First-principles data

With harmonic transition-state theory on rev-vdW-DF2, we obtain for the reaction cyclo[C(CH2)CHCHCHCH]* → cyclo[C(CH)CHCHCHCH]* + H* on Ru(0001) (remark: this method missed its lab check on barriers) a base-10 logarithm of the forward reaction rate constant in s⁻¹ at 200 °C of 6.9, a base-10 logarithm of the forward reaction rate constant in s⁻¹ at 300 °C of 7.9, a base-10 logarithm of the forward reaction rate constant in s⁻¹ at 400 °C of 8.7, a log10 of the reverse reaction rate per site in s⁻¹ at unit coverages and 300 °C of 8.1 and a log10 of the reaction probability per gas-surface collision at 300 °C of 0.0.

Calculations on the reaction Mo(CH3C(CH2)(CH3)N)((CH3)3CN)(N(CH3)2)2* → Mo((CH3)3CN)(N(CH3)2)2* + CH3C(CH2)(CH3)N* on Mo(321) with harmonic transition-state theory on RPBE//rev-vdW-DF2 yield a base-10 logarithm of the forward reaction rate constant in s⁻¹ at 200 °C of 4.4, a base-10 logarithm of the forward reaction rate constant in s⁻¹ at 300 °C of 5.9, a base-10 logarithm of the forward reaction rate constant in s⁻¹ at 400 °C of 6.9 and a log10 of the reverse reaction rate per site in s⁻¹ at unit coverages and 300 °C of -10.9.